Calculated properties

Q: What does HSE06 give for TiSiO4 (space group I-4m2) (remark: doubtful: it includes the strain energy of another functional's geometry)?
A: The energy of mixing from TiO2 and SiO2 in the I41/amd structure is 51.10 meV/atom.

Task: estimate the PBE result for Ti3SiO8 (space group C222) (remark: doubtful: it includes the strain energy of another functional's geometry).
Answer: energy of mixing from TiO2 and SiO2 in the I41/amd structure 23.95 meV/atom